Simulation summary

formula, space group, theory, remark, highest phonon wavenumber at q = 0 (without LO–TO splitting) [cm⁻¹]
NiAgF₄ (nickel silver fluoride), Cmmm, PBEsol, without LO-TO splitting, 551
Ta2Co2Ag, P4/mbm, PET-OMat-S (machine-learned potential), without LO-TO splitting, 286
La₂NiAlO₆ (lanthanum nickel aluminum oxide), R3̄, PBEsol, without LO-TO splitting, 711
PbHg2S3, P3m1, MACE-MPA-0 (machine-learned potential), without LO-TO splitting, 243